A neutral vacancy on the Co sublattice in CoGeTe (#61) (supercell of 24 atoms) was studied in r²SCAN (remark: doubtful: the moment doesn't fit the electron count, so bands are partly filled on this k-mesh), where its net spin moment of the cell equals 0.778 μB and its largest spin moment on one atom equals 0.167 μB. Within AK13, Co on the Ru site in RuBa3NaO6 (#167) (on 1 of 4 sublattice sites) (remark: not the ground state; doubtful: the moment doesn't fit the electron count, so bands are partly filled on this k-mesh) is found to have a net spin moment of the cell of 10.85 μB and a largest spin moment on one atom of 2.073 μB. Sb on the Se site (site 2 of 2) in ordered HgS0.75Se0.25 (#156) (on 1 of 6 sublattice sites) was studied in HSE (remark: doubtful), where its net spin moment of the cell equals 0.000 μB and its largest spin moment on one atom equals 0.000 μB. Within SCAN+rVV10, Nb substituting for Sn in rock-salt SnSe (Fm-3m) (12.5% Nb) is found to have a net spin moment of the cell of 2.906 μB and a largest spin moment on one atom of 1.988 μB. Bi on the Sn site in Sn6SiO8 (#119) (on 1 of 12 sublattice sites) was studied in MS-PBEl (remark: doubtful), where its net spin moment of the cell equals 0.333 μB and its largest spin moment on one atom equals 0.099 μB. Within optPBE-vdW, Pb on the Y site in Al2ScYN4 (#160) (on 1 of 4 sublattice sites) is found to have a net spin moment of the cell of 0.905 μB and a largest spin moment on one atom of 0.160 μB. P substituting for Ni in Ni2SiO4 (Fd-3m) (1 in 8) was studied in TASK, where its net spin moment of the cell equals 13 μB and its largest spin moment on one atom equals 1.715 μB. Neutral interstitial H in KCsSeF6 (#149) (supercell of 27 atoms) was studied in GGA-PBEsol, where its net spin moment of the cell equals 1 μB and its largest spin moment on one atom equals 0.370 μB. As on the S site (site 2 of 4) in Ga5In3Se4S4 (#1) (on 1 of 8 sublattice sites) was studied in r2SCAN+D3(BJ) (remark: doubtful: the moment doesn't fit the electron count, so bands are partly filled on this k-mesh), where its net spin moment of the cell equals 0.778 μB and its largest spin moment on one atom equals 0.150 μB. Within GGA-PBEsol, a neutral vacancy on the Al sublattice in AlFeO4 (#109) (supercell of 36 atoms) (remark: not the ground state; doubtful: the moment doesn't fit the electron count, so bands are partly filled on this k-mesh) is found to have a net spin moment of the cell of 16.11 μB and a largest spin moment on one atom of 2.012 μB. Within LDA, F substituting for O (2-fold site) in LiNbO3 (Pm) (1 in 18) (remark: doubtful) is found to have a net spin moment of the cell of 0.001 μB and a largest spin moment on one atom of 0.000 μB. V substituting for Ti in Sc2MnTiO6 (R3) (1 in 4) was studied in r²SCAN, where its net spin moment of the cell equals 21 μB and its largest spin moment on one atom equals 4.213 μB. Rb substituting for Sr in SrO2 (Cmcm) (1 in 12) was studied in vdW-DF, where its net spin moment of the cell equals 0.967 μB and its largest spin moment on one atom equals 0.243 μB. A neutral vacancy on the O sublattice (site 4 of 4) in Gd2Si2O7 (#14) (supercell of 44 atoms) was studied in r²SCAN, where its net spin moment of the cell equals 56 μB and its largest spin moment on one atom equals 6.922 μB. Mo on the In site in delafossite InCuO2 (#166) (on 1 of 7 sublattice sites) was studied in PBEsol+SOC, where its net spin moment of the cell equals 2.92 μB, its largest spin moment on one atom equals 2.320 μB and its largest orbital moment on one atom, in size equals 0.076 μB. S on the N site (next to 1 Ge and 2 Si) in GeSiN2O (#25) (on 1 of 16 sublattice sites) was studied in r²SCAN, where its net spin moment of the cell equals 1 μB and its largest spin moment on one atom equals 0.151 μB.